Computed values

Within r²SCAN, Fe3Rh4Cu intermetallic [R-3m, No. 166] is found to have a ΔEf of -0.2 eV/atom.